Crystal & Space group & System & Method & Remark & Result \\
\hline
NiSi$_2$ (nickel disilicide) & Fm$\bar{3}$m & manganese on the silicon site (Mn$_{\mathrm{Si}}$) & optB86b-vdW on r²SCAN geometries & not checked against measurements & dissolution energy of Mn with elemental bulk Mn and Si as reference states -0.04 eV \\
TaC (tantalum(IV) carbide) & Fm$\bar{3}$m & Br bound to the Ta vacancy, Br next to 5 Ta and 9 C, host C displaced off the lattice sites & r2SCAN & - & closest Br-Ta contact 2.52 Å; closest Br-C contact 2.69 Å; off-centre distance of bromine from the closest ideal carbon site (vacated) 0.27 Å; Br displacement from the center of the nearest Ta vacancy 2.0 Å \\
germanium vacancy close to the Ge(001)/HfO$_2$ interface & - & 1.8 Å into the Ge from interface 1, the upper (001) face of Ge against HfO2, at a site bonded to 4 Ge & HSE06 & one site in one model; the defect moves or rebonds away from this site; this method missed its lab check & Fermi contact coupling of 73Ge at the atom carrying the most spin, charge state +3 -177.7 MHz \\
HfO$_2$ + 6.25 at.% La (cation basis), orthorhombic Pbca, antipolar, with 1.56% of O sites empty to balance the dopant charge & - & clamped to the polar phase's (111) plane at -2% biaxial strain, in its own lowest orientation, one quasi-random Hf30La2O63 cell & r2SCAN & not checked against measurements & smallest of the three pseudocubic lattice parameters 4.997 Å; intermediate pseudocubic lattice parameter 5.067 Å; longest pseudocubic axis 5.228 Å \\
rhombohedral lanthanum aluminium oxide & R$\bar{3}$c & aluminum monovacancy (V$_{\mathrm{Al}}$), net spin 1 μB at charge -2 and 0 μB at charge -3 & HISS & one charge is never the lowest (negative U); from an extrapolated curve; such values missed their lab check & Franck–Condon shift d$_{FC}$ in charge state -2, from the geometry of charge state -3 1.32 eV; Huang-Rhys parameter for charge state -2, from the relaxed geometry of charge state -3 43 \\
amorphous In-Ga oxide (In:Ga = 2:1) & - & O atom (bonded to 4 In at 2.14 to 2.31 Å), defect-free, quenched sample 4 & HSE06 on r²SCAN geometries & such values missed their lab check; a learned potential made the glass & nuclear quadrupole coupling constant C_Q of ¹⁷O 4.42 MHz \\
Ag at the Σ7 (321)[-111] symmetric tilt grain boundary in fcc Ir & - & one solute atom per 0.83 nm² & r2SCAN & only its sign was checked against measurements & free-surface minus interface segregation energy per solute atom (Rice-Wang, negative = embrittling), with the solute at its as-cleaved surface site -1.19 eV; ΔW$_{sep}$ (solute at its as-cleaved surface site) -0.23 J/m² \\
gas-phase ligand-exchange reaction Al(CH$_3$)$_2$Cl + TiCl$_4$ → Al(CH$_3$)Cl$_2$ + Ti(CH$_3$)Cl$_3$ & - & - & PW6B95-D3(BJ)//ωB97X-D3(BJ) & not checked against measurements; the saddle lies below the separated products; part of the path wasn't followed, so the barrier may be higher & ΔH‡ (298 K, singlet, vs. separated reactants) -6.6 kJ mol⁻¹ \\
amorphous Ga-Zn oxide (Ga:Zn = 1:2) & - & Zn atom (bonded to 4 O; 3.23 Å from the defect) at an O vacancy (charge +2; the missing O was bonded to 1 Ga and 2 Zn; nearest metals Zn at 2.0 Å, Ga at 2.0 Å, Zn at 2.2 Å, Ga at 3.2 Å and Zn at 3.2 Å) & LAK on r²SCAN geometries & such values missed their lab check; a learned potential made the glass; includes a lasting rearrangement of the glass & ⁶⁷Zn quadrupolar coupling constant C_Q -9.3 MHz \\
clean NiSi(010) surface (indexed in Pnma with b as the shortest axis) & - & N atom (bonded to 2 C and Zr; one of 2 alike) of intact adsorbed Zr(NMe2)4, coverage 0.44 per nm² & PBEsol ΔSCF on r²SCAN+rVV10 geometries & not checked against measurements; the thin slab distorts; the surface is metastable, as it has a lower form; partly dissociated, with a bond stretched by over 18% & N 1s XPS chemical shift vs. N bonded to 2 C and Zr in gas-phase Zr[N(CH3)2]4 (adsorbate-free surface work function added) -0.12 eV \\
Mo(110), with half a layer of O in threefold hollows (2×1), then modified (added Cl: 7.2 per nm²) & - & recoil ejection of Cl from the surface, kick along the outward normal to the Cl atom, which has 3 Cl-Mo bonds to the surface and is outermost, 1.12 nm² cell at 0 K & RPBE on r²SCAN geometries & the same calculation in r2SCAN missed its lab check on differences between elements' cohesive energies & ΔE for removal of neutral Cl to infinity (all atoms frozen) 2.45 eV \\
beta-carborundum & - & beryllium on the silicon site (Be$_{\mathrm{Si}}$), 3C polytype, charge -1, spin 1/2, about C3v symmetry, nucleus: Si with 4 C at 1.86 to 1.90 Å, 4.87 Å from the atom with the most spin, mean of 3 alike & DD-PBE0 on HSE06 geometries & the isotropic part lacks core polarization & A$_{iso}$(²⁹Si) -4.99 MHz; ²⁹Si dipolar hyperfine coupling T (A∥ = a$_{iso}$ + 2T) -1.74 MHz \\
oxygen vacancy close to the interface between amorphous Al$_2$O$_3$ and ($\bar{2}$01) β-Ga$_2$O$_3$ & - & 3.1 Å into the amorphous Al2O3 from interface 1, at a site bonded to 3 Al & TASK & one site in one model; a lower structure may be missing; the same calculation in HSE06 missed its lab check & U_eff = E(q+1) + E(q−1) − 2E(q) at q = +1 -0.83 eV \\
clean α-Al$_2$O$_3$(1$\bar{1}$02) surface & - & ordered monolayer of the phosphonic acid C10H6F17O3P (R-PO(OH)2 → RPO3H* + H*, R = 1H,1H,2H,2H-perfluorodecyl, H* on a surface anion), 3.08 molecules per nm², 3 per cell & rev-vdW-DF2 & this kind of calculation missed its lab check; such tilts were far too large; protons moved, so the layer isn't quite the equation's product & average tail tilt angle from the surface normal 38 ° \\
ferroelectric lithium metaniobate & R3c & vanadium on the niobium site & HSE06 & a charge may not be stable; a further charge may be stable; this method missed its lab check & lowest charge state that is stable -3 e \\
a free-standing (001) film of 6 cation layers cut from monoclinic (P21/c) ZrO2 & - & 2×1 cell, bare, doped with 1 Nb for Zr and 1 N for O per 54 Å² cell, dopants in the middle layers & one-shot HSE06 on r²SCAN+rVV10 orbitals and geometries & not checked against measurements & Nb incorporation energy from monoclinic NbON with monoclinic ZrO$_2$ formed 0.563 eV per Nb \\
reaction ZrCpCl3(g) + 7 SiH3Cl(g) → ZrSi2(s) + CpH(g) + 5 SiCl2(g) + 10 H2(g) & - & - & optB88-vdW//rev-vdW-DF2 & this method missed its lab check, putting depositions too far uphill & reaction energy from total electronic energies 7.95 eV; Gibbs free energy of reaction at 200 °C and 1 bar partial pressure of each gas 2.77 eV; Gibbs free energy of reaction at 300 °C and 1 bar partial pressure of each gas 1.80 eV; Gibbs free energy of reaction at 400 °C and 1 bar partial pressure of each gas 0.83 eV \\
Si$_2$H$_6$ on the Si-terminated RhSi(011) surface (MnP type, axes b < a < c) with a precoverage of 12.6 Si per nm² & - & 1.58 nm² cell & r²SCAN+rVV10//rev-vdW-DF2 & the same calculation in rev-vdW-DF2 missed its lab check on clean surfaces; an adsorbed state may be short-lived; the search may have missed a lower arrangement of the layer; the clean surface was searched harder than the layer; it binds differently on the clean surface & change in adsorption energy relative to the clean surface (positive = weaker binding) 0.62 eV \\
Si(111) with OH chemisorbed on all top-layer Si atoms, one per atom & - & surface Si atom (bonded to 3 Si, and to C of the adsorbate; 1.6 Å below the adsorbate-free surface's top heavy atom) beside reacted InMe3 (split into C2H7InO (with OH from the slab, with no bond to the surface) and CH3 (on Si)), coverage 0.87 per nm² & r²SCAN ΔSCF on r²SCAN+rVV10 geometries & its lab check passed, but had no case like this; an idealized termination; other products may be lower & Si 2p3/2 binding energy (referenced to the vacuum level of the adsorbate-free surface, calibrated to one measured line) 103.79 eV; ΔE$_B$(Si 2p3/2) relative to the substrate line 0.18 eV; initial-state contribution to the substrate-referenced silicon 2p3/2 binding-energy shift -0.07 eV; ΔBE_final(Si 2p3/2) vs. substrate peak 0.25 eV \\
reactant complex of the gas-phase reaction Ru(C2H5)Cp(CO)2 + Si(OH)2(OSiH3)2 → Ru(OSi(OH)(OSiH3)2)Cp(CO)2 + C2H6 & - & singlet; second reactant: a molecular model of a geminal silanol; surface modeled: silica & PW6B95-D3(BJ)//ωB97X-D3(BJ) & not checked against measurements & enthalpy relative to the separated reactants at 298 K -28.8 kJ mol⁻¹ \\
hexagonal La2O3 & P-3m1 & Zr on La's site next to interstitial H, charge +1, spin 1/2, about C1 symmetry, nucleus: O with 1 H at 1.02 Å and 5 La at 2.47 to 2.94 Å, 1.02 Å from the atom with the most spin & PBEsol on HSE06 geometries & this charge is never the stable one & a$_{iso}$(¹⁷O) -107 MHz; electron–nuclear dipolar coupling constant T for ¹⁷O (A∥ = A$_{iso}$ + 2T) -14.7 MHz; eQV_zz/h at the ¹⁷O nucleus -5.67 MHz; atomic spin population (Voronoi partitioning) 0.091 electrons \\
In-Zn-O in the amorphous phase (In:Zn at. ratio 2:1) & - & In atom (bonded to 5 O; 3.47 Å from the defect) at two interstitial H from a split H2 (charge 0; as one H on metal and a hydroxyl; the metals nearest to either H are Zn at 1.6 Å, Zn at 1.7 Å, In at 2.6 Å, Zn at 2.6 Å and In at 2.6 Å) & r2SCAN & not checked against measurements; a learned potential made the glass; with the core hole its sign may differ & initial-state indium 1s core-electron binding energy minus its mean value in the film without defects 0.02 eV; initial-state contribution to the In 1s binding energy shift, referenced to the same atom with no defect present -0.01 eV \\
GaP (gallium monophosphide) & - & hydrogen–cadmium defect pair (H$_{\mathrm{i}}$–Cd$_{\mathrm{Ga}}$), charge -1, spin 1/2, about C3v symmetry, nucleus: Ga with 4 P at 2.33 to 2.37 Å, 7.75 Å from the atom with the most spin, mean of 3 alike & DD-PBE0 on HSE06 geometries & this charge is never the stable one & atomic spin population (Voronoi partitioning) 0.009 electrons \\
germanium on the gallium site near the interface of Si$_3$N$_4$ on polar-face GaN & - & 3.2 Å into the GaN from interface 1, the Ga face, (0001), of GaN against Si3N4 & TASK & one site in one model; a metastable level in HSE06; the same calculation in HSE06 missed its lab check & defect transition level (0/-1) above E$_V$ of GaN 2.73 eV \\